Task: estimate the RPA@PBEsol result for Ti3Ni (P63/mmc) (remark: doubtful: it includes the strain energy of another functional's geometry).
Answer: ΔH_mix from the P63/mmc end members Ti and Ni -71.02 meV atom⁻¹